Computed values

When a Hf_Al-H_i pair in theta-aluminum(III) oxide (C2/m, No. 12) (lowest-energy configuration for each charge state) is calculated with r2SCAN meta-GGA (remark: not checked against measurements), the ΔV_rel (q = -1, EF = EV) is 15.6 Å3 and the Ω_rel for q = -1 with EF at the conduction-band minimum is 8.4 Å3.

When the etch step (*O)3SiF + PF5(g) → (*O)2SiF2 + *OPF4 (PF5 breaking the Si-O back bond) on amorphous SiO2 with a surface OH concentration of 4.1 × 10¹⁴ cm⁻² (Si center, neighbors before reaction F (1.58 Å), O (1.60 Å), O (1.61 Å) and O (1.63 Å), scission of the 1.60 Å bond, 1.45 nm² cell) is calculated with r²SCAN+rVV10 (remark: one patch of a glass that a learned potential made; one site of one small amorphous model; the reference surface relaxed to a lower form; the surface is metastable, as it has a lower form), the Si-F distance at the transition state (a bond that the reaction forms) is 1.78 Å, the O-P distance at the transition state (a bond that the reaction forms) is 1.86 Å, the fluorine–phosphorus separation in the transition state for the bond that breaks is 1.84 Å and the silicon–oxygen separation in the transition state for the bond that breaks is 1.79 Å.

We ran harmonic transition-state theory on optB88-vdW//rev-vdW-DF2 on the reaction RuO(cymene)* → RuO* + cymene* on Ru(10-11) (cymene: p-cymene) (remark: the same calculation in rev-vdW-DF2 missed its lab check on barriers; the barrier may be far too high, as the path may not begin at the reactant's lowest pose) and found that its log10 of the backward rate constant in site⁻¹ s⁻¹ at 300 °C and unit coverages is 3.4.

We ran ωB97M-V//ωB97X-D3(BJ) on gaseous Ru(OH)(SH)F4 (remark: spin-contaminated) and found that its spin multiplicity of the ground state is 3.

When the dissociative ionization of AlCl2(hmds) in the gas phase forming the AlCl2⁺ fragment ion, neutral bis(trimethylsilyl)amido and 2 electrons (hmds: bis(trimethylsilyl)amido) is calculated with B2GP-PLYP-D3(BJ)//ωB97X-D3(BJ) (remark: not checked against measurements), the thermodynamic threshold energy at 0 K is 12.75 eV.

When the etch step (*N)SiF3 + HF(g) → *NH + SiF4(g) (HF breaking the last Si-N back bond, with a neighbouring group of the surface as the proton's relay; once the site has reacted with 2 HF; the site also has a dative bond to *NH2) on NH2/NH-terminated β-Si3N4(10-10) (4.5 NH2/nm², 4.5 NH/nm²) (1.32 nm² slab model) is calculated with r²SCAN+rVV10 (remark: not checked against measurements), the energy of adsorption before reaction (negative = favourable) is -0.84 eV, the reaction energy ΔEr (free reactants → free products) is -0.40 eV, the reaction energy from separated reactants to adsorbed products is -0.83 eV and the E_des of the gaseous product is 0.43 eV.

We ran r2SCAN meta-GGA on S on O's site next to a vacancy of O in ZrSiO4 (I41/amd) (in the lowest form on its migration path) (remark: not checked against measurements) and found that its ΔV_rel (q = +2, EF = EV) is 9.6 Å3 and its Ω_rel for q = +2 with EF at the conduction-band minimum is 18.5 Å3.

When interstitial N in GaAlSb2 (P-4m2) (an ordered alloy) is calculated with HSE06 hybrid DFT (remark: a lower state may be missing; this method missed its lab check on levels), the ZPL for capture of a valence-band hole (initial charge state -1) is 0.57 eV, the reorganisation energy λ for hole capture by a centre of charge -1 is 0.29 eV and the classical hole capture barrier (q = -1) is 0.07 eV.

When an O vacancy with added H near the interface of Hf0.5Zr0.5O2/SiO2 on Si(001) (0.1 Å into the amorphous Hf0.5Zr0.5O2 from interface 2, the first interface of SiO2 with Hf0.5Zr0.5O2) is calculated with HSE06 hybrid DFT (remark: one site in one model; the passivant doesn't stay bonded at the defect; its depth differs with its charge), the total spin moment in charge state +3 is 0.00 Bohr magnetons, the nearest-neighbour distance of the H atom (H–O), q = +3 is 0.965 Å and the IAO charge of the H atom, charge state +3 is 0.43 e.

When the ligand transfer F* + SiH4 → H* + SiH3F, which hands H to a top Hf atom (originally bonded to 5 F and 3 O) on F-covered monoclinic HfO2(-111), 18.3 F atoms/nm² (A = 1.31 nm² per surface cell) is calculated with rev-vdW-DF2//r²SCAN+rVV10 (remark: r2SCAN+rVV10 missed its lab check on barriers; the starting site has a lower form; the surface is metastable, as it has a lower form), the activation barrier relative to the adsorbed state is 1.07 eV, the apparent activation barrier relative to the separated reactants is 0.86 eV and the reverse reaction barrier with the products still adsorbed is 0.04 eV.

When Al(CH3)2Cl adsorbed on Al/Ir-terminated IrAl(110) precovered with 9.8 F per nm² (1.02 nm² cell) is calculated with r²SCAN+rVV10//rev-vdW-DF2 (remark: the same calculation in rev-vdW-DF2 missed its lab check on clean surfaces; the surface itself rearranges; the layer rearranges into a higher form than its reference, and a lower one may exist; an adsorbed state may be short-lived; it may split as it lands; the layer has a lower arrangement that the search missed; the search may have missed a lower arrangement of the layer; may include a further rebuilding of the surface), the adsorption energy E_ads (negative = bound) is -3.03 eV and the shift in adsorption energy vs. the clean surface (positive if weaker) is -0.82 eV.

When interstitial H (charge +1; 0.1 Å into the amorphous GeO2 from the interface; nearest its centre are H at 0.0 Å, O at 1.0 Å and O at 1.8 Å) in a stack of GeO2 on (001)-oriented Ge is calculated with PBEsol on HSE06 geometries (remark: atoms' shifts narrowly missed their lab check; one small model of the interface), the defect-induced chemical shift of the germanium 2p binding energy (initial state, one atom, higher-valued of 2 environments at 3.0 Å from the defect centre) is 0.55 eV, the defect-induced initial-state O 1s core-level shift for one atom 3.0 Å from the defect center is 0.57 eV, the defect-induced initial-state O 1s core-level shift for one atom 3.5 Å from the defect center is 0.35 eV, the defect-induced initial-state O 1s core-level shift for one atom 3.6 Å from the defect center is 0.66 eV, the mean defect-induced chemical shift of the germanium 2p binding energy (initial state, 2 atoms at 3.7 Å from the defect centre) is 0.32 eV and the defect-induced initial-state Ge 2p binding-energy shift for one atom 3.8 Å from the defect center (3rd highest value among 3 site types at that distance) is 0.17 eV.